Simulation summary

VCr4Ga [C2/m]; r²SCAN; density of states at the Fermi level 0.43 per eV per atom
NdCr2Si2 [I4/mmm]; r²SCAN; interband ε2 averaged over 800–2500 nm 19
C12H14CdI2N2 [C2/c]; r2SCAN+rVV10; average volume per atom 12.0 Å3/atom
Eu2NiRhIn4 [Amm2]; r²SCAN; magnetization 0.91 T; spin polarization at EF 46 %
Ra2MnMoO6 [Fm-3m]; r2SCAN+U; enthalpy of formation -2.58 eV atom⁻¹
Ag2CuCdCl6 [P1]; r2SCAN shifted to the HSE06 gap; real part of the refractive index at 589 nm with the electric field 28° off the a axis 2.39; refractive index at 589 nm at 57° to the c axis 1.97; index of refraction at 29° to the b-axis for a wavelength of 589 nm 2.33
VFe3Ni4 [I4/mmm]; r²SCAN; enthalpy of formation -0.12 eV atom⁻¹
fluorite-type ZrH2; r²SCAN; imaginary part of the interband dielectric function at 3 eV 9.6; imaginary part of the interband dielectric function at 5 eV 9.2
C10H32CoN6O16S2 [P-1]; r2SCAN+U+rVV10; effective hole mass along a direction 2° from the a axis 15 m0
Ta4MnFe3 [P4/mmm]; r²SCAN; interband ε2 averaged over 800–2500 nm 29
Ca2CeMoO6 [P2_1/c]; r2SCAN+U; effective density of states in the valence band at 300 K 1.4e+20 per cm³; spacing between the uppermost valence band and the next one of like spin 0.00 eV; energy distance to the opposite-spin VBM 1.93 eV
CaBi2InO6 [R3]; HSE06; maximum magnitude of the atomic-sphere moment μ(O) 0.17 Bohr magnetons; maximum magnitude of the atomic-sphere moment μ(Bi) 0.12 Bohr magnetons